1. bare silver (111) facet, etch step HF(g) → F (on 1 Ag) + H (on 3 Ag) (HF breaking its H-F bond), in-plane supercell area: 1.15 nm2: transition-state theory on rev-vdW-DF2//r2SCAN+rVV10 (remark: not checked against measurements) base-10 logarithm of the forward rate per unoccupied site in s⁻¹, from the gas at 1 Torr, 25 °C -12.4, base-10 logarithm of the forward rate per unoccupied site in s⁻¹, from the gas at 1 Torr, 250 °C -5.5, base-10 logarithm of the forward rate per unoccupied site in s⁻¹, from the gas at 1 Torr, 600 °C -1.7, log10 of the first-order rate constant in s⁻¹ for reaction of the adsorbed reactant at 25 °C -6.4
2. fluorinated (-111)-oriented slab of monoclinic HfO2 with 18.3 × 10¹⁴ fluorine atoms per cm², reaction Hf(py)* + 4 F* → Hf vacancy + HfF4(py)(g) (py = pyridine) at a top Hf atom (originally bonded to already come out onto the surface, 6.3 Å from its site, and has 6 F), on a reconstructed surface, cell area 1.31 nm²: r2SCAN+rVV10 (remark: not checked against measurements; the surface has many rebuilt forms, and lower ones may exist; the surface is metastable, as it has a lower form) energy cost of releasing the etch product from the surface into the gas phase 3.53 eV
3. pristine ruthenium (0001) substrate, surface Ru atom (bonded to H and 9 Ru; 0.1 Å below the adsorbate-free surface's top heavy atom) beside the adsorbed product of the step Ta(NMe2)5 → Ta(NMe2)4* + NMe2*, areal coverage of 0.99 per square nanometer: RPBE ΔSCF on r2SCAN+rVV10 geometries (remark: its lab check passed, but had no case like this; the product may have lower forms) Ru 3d5/2 core-level binding energy relative to E_F (calibrated against one experimental peak) 279.67 eV, XPS chemical shift of Ru 3d5/2 from the substrate component -0.33 eV
4. silicon carbide (SiC) (P6_3mc, No. 186), C on Si's site at the quadruple Shockley stacking fault (4,4) on (0001), 4H stacking, Zhdanov numbers ordered toward the Si-polar face, net charge 0, vs. its bulk k site: PBEsol on rescaled r2SCAN geometries (VASP) (remark: not checked against measurements) segregation energy E_seg (negative if favourable) in locally hexagonal stacking, 0.9 Å from the fault centre on the anion-face side 0.042 eV, E_site at d = 1.6 Å from the fault center (cation-face side, cubic layer) -0.014 eV
5. In-Ga-Zn oxide (amorphous, 4:2:3 metal atomic ratio), O atom (bonded to 3 In at 2.08 to 2.10 Å), quenched sample no. 2, free of defects: r2SCAN (remark: such values missed their lab check; a learned potential made the glass) oxygen-17 quadrupolar coupling C_Q 5.67 MHz, η_Q 0.18
6. bare α-Al2O3(0001), surface Al atom (bonded to 3 O, and to O of the adsorbate; 0.3 Å above the adsorbate-free surface's top heavy atom) beside intact adsorbed acetic acid, coverage 0.73 per nm²: HSE06 ΔSCF on r2SCAN+rVV10 geometries (remark: its calibration, in a metal, may not carry over; at best metastable, as a reacted form is lower) Al 2p3/2 core-level binding energy (CLBE, from the surface's pre-adsorption vacuum level, aligned to one measured peak) 78.48 eV
7. gaseous SiCl2(C2H4), name: dichloro(ethylene)silicon: binary-encounter-Bethe (BEB) theory on Hartree-Fock orbitals with an ωB97M-V threshold (remark: not checked against measurements) maximum total electron-impact ionization cross section 13.9 Å², electron energy at the peak of the ionisation cross section 71 eV
8. AlMe2Cl adsorbed on β-Si3N4(0001) with 6.0 NH2 and 6.0 NH per nm², adsorbed without dissociation, 0.67/nm²: r2SCAN+rVV10 net charge of the adsorbed species by Bader partitioning -0.01 e, adsorption-induced vacuum level shift 1.14 eV
9. InGaZnO4 quenched into the amorphous state at 270 K ps⁻¹, H atom (neighbours Zn at 1.63 Å (which has 3 O), Zn at 2.13 Å (3 O), In at 2.16 Å (5 O); nearest O at 2.63 and 2.78 Å) at an O vacancy holding one H (charge 0; as H on metal; the missing O was bonded to 1 In, 1 Ga and 2 Zn; nearest metals Zn at 1.7 Å, In at 2.1 Å, Ga at 2.3 Å, Zn at 2.4 Å and In at 3.4 Å): LAK on r2SCAN geometries (remark: not checked against measurements; a learned potential made the glass; it may ionize in a larger cell; this form is never the stable one in HSE06) ¹H isotropic hyperfine parameter a 125 MHz, ¹H A-tensor principal value (smallest by absolute value) 118 MHz, A_mid(¹H) (hyperfine principal value of intermediate magnitude) 120 MHz, largest-magnitude eigenvalue of the ¹H hyperfine matrix 137 MHz
10. NH3 adsorbed on Mo(110) precovered with 10.7 O per nm², 1.12 nm² cell: rev-vdW-DF2 (remark: the layer has a lower arrangement that the search missed) d(N_ads–Mo_surf), shortest 2.30 Å, length of the N–H bond in the adsorbed state 1.03 Å
11. α-cristobalite SiO2(101) slab with 4.9 HF nm⁻² adsorbed on its F-covered face (initially 4.9 F nm⁻²), reaction HF(g) → HF(surface, split or whole), in-plane supercell area: 1.63 nm2: HSE06//r2SCAN+rVV10 (remark: not checked against measurements; a rebuilt layer, which a real surface needn't reach) average ΔE of reaction over the coverage range from zero to the present coverage -0.43 eV, mean energy change of the reaction on going from 3.7 nm⁻² to this coverage -0.52 eV
12. the gas-phase dissociation Co(EtCp)⁺ → Co + EtCp⁺: ωB97M-V//ωB97X-D3(BJ) (remark: not checked against measurements; unsure, as CCSD(T) disagrees; a ground state's spin is unsure) reaction energy for dissociation at 0 K 4.37 eV
13. Mg-substituted ZnO in the zinc blende structure, with a Mg cation site fraction of 50%, zero stress, one Zn24Mg24O48 special quasirandom structure (SQS): r2SCAN+rVV10 (remark: not checked against measurements) relative energy with respect to the wurtzite phase 35.9 meV per formula unit
14. In-Ga-Zn oxide (amorphous, 1:3:2 metal atomic ratio), H atom (neighbours Ga at 1.58 Å (which has 3 O); nearest O at 2.44 and 2.53 Å) at an O vacancy holding two H (charge 0; as two H on metals; the missing O was bonded to 2 Ga and 1 Zn; nearest metals Ga at 1.7 Å, Zn at 2.0 Å, Ga at 2.0 Å, Ga at 3.1 Å and In at 3.4 Å): HSE06 on r2SCAN geometries (remark: such values missed their lab check, which had only other elements; a learned potential made the glass) C_Q(²H) 0.072 MHz, η_Q 0.19
15. Si(001)-(2×1) surface terminated with hydrogen except at the reaction site, band of the antisymmetric Si-H stretch of SiH2 bonded to Cl and Si (one mode per cell) at the reacting site after the step SiH2Cl2(g) → SiH2Cl* + Cl* (at the two atoms of one dimer (bare Si and bare Si)), slab model with a cell area of 2.4 nm²: PBEsol (remark: the product may have lower forms) mean length of the bonds involved in the stretch 1.498 Å
16. gas-phase reaction Cu(hfac)(C2H4) → Cu(hfac) + C2H4, hfac: hexafluoroacetylacetonato: ωB97M-V//PBE0-D3(BJ) (remark: this method missed its lab check) bond dissociation enthalpy, ΔH_298 152.7 kJ mol⁻¹, Gibbs energy change on reaction at 298 K and 1 bar 104 kJ mol⁻¹, Gibbs energy change on reaction at 500 K and 1 bar 70 kJ mol⁻¹, Gibbs energy change on reaction at 700 K and 1 bar 37 kJ mol⁻¹
17. rhodium aluminide (RhAl) (Pm-3m, No. 221), free-standing 1.05 nm thick (110) film, 5 layers of atoms, upper face decorated with ordered oxygen adatoms at an areal density of 8 nm⁻²: RPBE on rescaled r2SCAN geometries (remark: this method missed its lab check on elements' work functions) work function Φ averaged over both faces 5.23 eV
18. hydrolysis of the Si-Si bond in Si(OH)3-SiH2OH (a cluster model of silicon) in aqueous solution, +3 explicit H2O, pure H2O, associative: DLPNO-CCSD(T)/CBS//B3LYP-D4 plus ωB97M-V/SMD solvation (remark: this method missed its lab check) relative Gibbs energy of the pre-reactive complex (25 °C, separated reactants as zero) 7.5 kJ mol⁻¹, ΔG for forming the first intermediate, an adduct, from the separate reactants at 25 °C 96.4 kJ mol⁻¹, free energy of intermediate 2 (an adduct) with respect to the isolated reactants at 25 °C 51.7 kJ mol⁻¹, Gibbs energy of the third transition state relative to the separated reactants (Si-Si breaks and H transfer, 25 °C) 122.1 kJ/mol, Gibbs free energy of intermediate 3 (bond cleaved, new group on the central atom) relative to the separated reactants at 25 °C 71.0 kJ mol⁻¹, relative Gibbs energy of TS4 (3 H transfers, 25 °C, separated reactants taken as zero) 90.0 kJ mol⁻¹
19. Ba-substituted perovskite SrTiO3 (3 Ba on Sr sites per 4 formula units), lowest arrangement found, (001) film at +1% biaxial strain, space group Pmm2, pseudocubic axes a ≤ b, single domain at 0 K and fixed strain: r2SCAN+rVV10 with PBEsol's Born charges and ε∞ (remark: this method missed its lab check; for one orientation of the dopants; the cell is polar, so this may be a frozen ferroelectric's response; omits the quantum motion that keeps real SrTiO3 non-polar) out-of-plane dielectric constant between fields of ±1 MV/cm 170, change in out-of-plane polarization from 0 to 1 MV/cm 14.93 μC cm⁻², stored energy density U (E = 1 MV/cm, out of plane) 5.26 J/cm³
20. Ca4Sn3O10 (P21/c): PBEsol (remark: the Ruddlesden-Popper cell can't hold tilts that may lower it) static dielectric constant (at 0 K) 15.4
21. Sc,Nb co-doped antipolar orthorhombic Pbca HfO2 with 12.5% Sc and 12.5% Nb on the cation sites, zero stress, one Hf24Sc4Nb4O64 special quasirandom structure (SQS): LDA (remark: not checked against measurements) energy difference from the polar Pca2_1 phase, E − E(Pca2_1) -17.5 meV per formula unit
22. gas-phase dissociation WF5(SMe)⁺ → WF4(SMe) + F⁺: ωB97M-V//ωB97X-D3(BJ) (remark: not checked against measurements) reaction energy for dissociation at 0 K 12.10 eV
23. Ta2Si (I4/mcm), interstitial Cl: LAK + defect scattering theory (remark: not checked against measurements; spin-orbit coupling would change it) orientationally averaged specific residual resistivity (dilute limit) 44.2 μΩ cm per at.%
24. the gas-phase dissociative electron attachment e⁻ + CF3COMe → CF3 + CH3CO⁻, parent molecule: 1,1,1-trifluoroacetone: ωB97M-V//ωB97X-D3(BJ) (remark: not checked against measurements) thermochemical threshold E_th(0 K) 3.25 eV
25. gas-phase dissociative ionization e⁻ + MoOCl(OMe) → MoO(OMe)⁺ + Cl + 2 e⁻: ωB97M-V//ωB97X-D3(BJ) (remark: not checked against measurements) thermochemical threshold E_th(0 K) 11.96 eV
26. isolated Al atom on a suspended pristine 1H-MoS2 monolayer, in its adsorbed configuration: r2SCAN+rVV10 Bader partial charge of aluminum 1.02 e, minimum Al–S separation 2.56 Å, minimum Al–Mo separation 3.29 Å
27. GaF3 (01-12) with one GaF3 unit added, reaction Ga* + F* + Hacac(g) → Ga(acac)* + HF(g) at the added Ga atom (originally bonded to 6 F), in-plane supercell area: 2.01 nm2: HSE06-D3(BJ)//r2SCAN+rVV10 (remark: not checked against measurements) reaction energy for uptake of the ligand -0.75 eV
28. zinc blende AlN with Zn on 12.5% of the cation sites and Mo on 4.17% of the cation sites, stress-free, one quasi-random Al40Zn6Mo2N48 cell: PBEsol (remark: not checked against measurements) a lattice parameter 4.419 Å
29. 8-formula-unit perovskite CaTiO3 cell containing 1 Y and 1 Ta in place of Ti atoms, lowest-energy config. found, stress = 0, SG P1, pseudocubic a ≤ b ≤ c: r2SCAN+rVV10 (remark: not checked against measurements) unit cell parameter a 3.860 Å, b 3.860 Å, c-axis lattice constant 3.890 Å, volume per formula unit 57.95 Å^3, average cation–anion–cation bond angle between linked octahedra 150.7 degrees, largest deviation of α, β or γ from 90° 1.4 degrees
30. SiHBr2(ads) on Si-terminated TiSi2(111), C54 phase: r2SCAN+rVV10//rev-vdW-DF2 (remark: the same calculation in rev-vdW-DF2 missed its lab check) formation energy taking HBr(g), SiH4(g) and H2(g) as reference states -2.39 eV
31. gas-phase DEA reaction SnHI + e⁻ → SnH⁻ + I: r2SCAN-D4//ωB97X-D3(BJ) (remark: not checked against measurements) thermochemical threshold E_th(0 K) 1.42 eV
32. gas-phase abstraction Cu(iPr-amd) + OH → Cu(CH3CH(CH2)NC(CH3)NCH(CH3)CH3) + H2O, iPr-amd: N,N'-diisopropylacetamidinate: r2SCAN-D4//ωB97X-D3(BJ) (remark: the same calculation in ωB97M-V missed its lab check on activation energies; the saddle lies below the separated products) enthalpic barrier at 298 K from infinitely separated reactants along the doublet reaction path -140.2 kJ mol⁻¹